Within rev-vdW-DF2, neutral interstitial S (S$_\text{i}$) in Sc$_{8}$P$_{3}$Te$_{3}$S [R$\bar{3}$m] (30-atom host supercell) is found to have a density of states within about 0.4 eV of the Fermi level of 0.500 states/eV per atom.
Within DFT-r2SCAN, Zn-site Fe (Fe$_\text{Zn}$) in wurtzite ZnSe (Fe doping level: 25%) is found to have a net spin moment of the cell of 4 μB and a largest spin moment on one atom of 3.510 μB.